scalar-relativistic MP2 run on neutral K atom interacting with a neutral Ti atom in vacuum, lowest electronic state found, head-on collision, by centre-of-mass energy (remark: not checked against measurements) finished: turning-point distance for a collision energy of 10 eV = 1.573 Å, turning-point distance for a collision energy of 30 eV = 1.271 Å, turning-point distance for a collision energy of 100 eV = 0.951 Å, turning-point distance for a collision energy of 300 eV = 0.716 Å, turning-point distance for a collision energy of 3000 eV = 0.3159 Å
DD-r²SCAN run on rock salt MgO, Ag_{Mg}, in its lowest form at each charge (remark: not checked against measurements) finished: V_rel (q = 0) = 7.5 Å³
r²SCAN run on C at the bcc Mo Σ9 (114)[1-10] symmetric tilt GB, one solute atom per 0.84 nm² (remark: not checked against measurements) finished: segregation energy of the interstitial solute to the free surface, referenced to an interstitial site in bulk Mo, most favourable site on either fracture surface (negative favours segregation) = -2.40 eV
r²SCAN+rVV10 run on unsupported (112) nanosheet comprising 8 cationic layers of t-HfO2 (P42/nmc), indexed on a 3.6 × 3.6 × 5.2 Å cell, with 3 HCl taken up on each face per 36 Å² cell (remark: not checked against measurements; it may have no barrier to the lower form; sensitive to the arrangement of H; only metastable; the k-mesh can miss a band edge) finished: ionisation energy (mean of both faces) = 8.09 eV, electron affinity averaged over both surfaces = 4.03 eV, calculated bandgap (counting any surface states) = 4.1 eV
RPBE on rescaled r²SCAN geometries run on NiSi (Pnma), free-standing 1.28 nm thick (100) film, 20 atomic layers, both faces Si-terminated and cut 0.87 Å above the next Ni layer, 300 K, current along [010] (remark: not checked against measurements) finished: Sharvin conductance per unit width = 8.66 G₀/nm, Sharvin conductance per unit area = 0.516 ×10¹⁵ S/m², ballistic conductance per area normalized to the bulk value = 0.917, σ/σ_bulk (same constant τ) = 0.565
r²SCAN+rVV10 run on wurtzite-phase AlN(0001) capacitor with MoO2-terminated SrMoO3(001) top and bottom electrodes shorted together, 8 cation planes thick, cubic perovskite SrMoO3 strained to fit the film, single domain, planes counted from the interface that the polarization points away from (remark: not checked against measurements; an electrode reconstructed; an interface reacted) finished: average cation Bader charge in cation layer 1 = 2.39 e, average cation Bader charge in cation layer 2 = 2.40 e, average cation Bader charge in cation layer 3 = 2.40 e, average cation Bader charge in cation layer 4 = 2.40 e, average cation Bader charge in cation layer 5 = 2.40 e, average cation Bader charge in cation layer 6 = 2.40 e
transition-state theory on optB88-vdW//r²SCAN+rVV10 run on Cu2O(100) with 5.6 bridging OH/nm² (model of native copper oxide), HfCl4 adsorbed on a full inhibitor layer of (dimethylamino)trimethylsilane (bound by SiMe3(NMe2) + H* → SiC3H9* + C2H7N; 2.8 per nm²), less one molecule per cell,, 1.43 nm² cell, gas at 10 Pa (remark: not checked against measurements; with estimated vibrations) finished: lg θ_eq for molecular adsorption at 250 °C, with no reactions considered = 0.0
r²SCAN-D4//ωB97X-D3(BJ) run on gas-phase dissociative electron attachment e⁻ + SiCl2(OSiMe3) → SiCl2⁻ + OSiMe3 (remark: not checked against measurements) finished: thermodynamic threshold energy at 0 K = 2.63 eV
LC-ωPBE-D3(BJ)/SMD//B3LYP-D4 run on the aqueous cleavage of the Si-O bond of Si(OSiH3)2(OH)-OSiH3 (a cluster model of SiO2) by water (helped by H2PO4⁻), 3 further explicit waters, etchant at 1 mol/L, associative path (remark: this method missed its lab check) finished: Gibbs energy change ΔG for forming the prereaction complex from the separated reactants at 25 °C = 13.4 kJ mol⁻¹, Gibbs free energy of the first transition state (Si-O bond formation) relative to the separated reactants at 25 °C = 61.8 kJ mol⁻¹, Gibbs energy change from the separated reactants to the first intermediate (adduct) at 25 °C = 55.8 kJ mol⁻¹, relative Gibbs energy of TS2 (hydrogen transfer, 25 °C, separated reactants as zero) = 54.0 kJ mol⁻¹, relative Gibbs energy of the adduct INT2 (25 °C, separated reactants as zero) = 48.8 kJ mol⁻¹, Gibbs free energy change for forming the third intermediate (adduct) from the isolated reactants at 25 °C = 56.6 kJ mol⁻¹
CCSD(T)//PBE0-D3(BJ) run on gas-phase reaction Zr(OMe)4(NHMe2) → Zr(OMe)4 + HNMe2 (remark: not checked against measurements) finished: bond dissociation energy at 298 K (as an enthalpy) = 73.7 kJ mol⁻¹
r²SCAN run on zincite (ZnO), H_{i}–H_{i} pair, charge 0, C3v symmetry finished: length of the defect's H-H bond = 0.740 Å, total spin magnetic moment = 0 Bohr magnetons
DLPNO-CCSD(T)/CBS//B3LYP-D4 plus ωB97M-V/SMD solvation run on aqueous cleavage of the Si-F bond of Si(OSiH3)3-F (a cluster model of fluorinated SiO2) by water, 3 further explicit waters, in pure water, associative path (remark: this method missed its lab check) finished: effective activation Gibbs energy at 25 °C (maximum rise above the lowest preceding minimum, reactants included) = 85.2 kJ mol⁻¹, log10 of the reaction rate per bond in 1/s from the Eyring equation for pure water at 25 °C = -2.1